With DFT-r2SCAN, we obtain for a free-standing 2D crystal of ordered Hf0.5Zr0.5VS4 (C2/m, #12) (layer count 1) a total magnetic moment per atom of 0.17 μ_B/atom.
Calculations on the (11-20) surface of MnCo3 intermetallic (P-6m2, #187) (thickness t = 7.3 Å) with DFT-PBEsol (remark: doubtful) yield a total magnetic moment per atom of 1.39 μ_B/atom.
With vdW-DF-cx+U+SOC, we obtain for EuZnAl3 (F222) a total magnetic moment per atom of 1.40 μ_B/atom.
With DFT-HSE06, we obtain for the (0001) surface of D019 PtCo3 (thickness t = 6.1 Å) a total magnetic moment per atom of 1.62 μ_B/atom.